First-principles data

formula	symmetry	case	theory	average lattice thermal conductivity at 300 K from the Boltzmann transport equation (HSE06) [W/(m K)]	lowest principal lattice thermal conductivity (LTC) at 300 K from an HSE06 phonon BTE calculation [W/(m K)]	ratio of largest to smallest principal lattice thermal conductivity at 300 K from the phonon Boltzmann equation at the HSE06 level	average phonon linewidth-to-frequency ratio at 300 K from the Boltzmann transport equation with HSE06 [%]	relative coherence contribution to the lattice thermal conductivity at 300 K (BTE, HSE06) [%]
Mg3Ge2Te6	P-31c	temperature: 300	Boltzmann equation in the hybrid HSE06	1.23	0.78	1.86	3.51	13.69